First-principles data

Q: What does rev-vdW-DF2 give for Mo3WO12 (space group Pm) (-1.5% biaxial strain in the (001) plane)?
A: The CBM effective mass is 0.72 m_e.

Task: estimate the PET-OMAD-S+D3(BJ) (machine-learned potential) result for Zn7MgO8 (space group Pm) (-1% uniaxial strain along [001]).
Answer: average volume per atom 11.6 Å³ per atom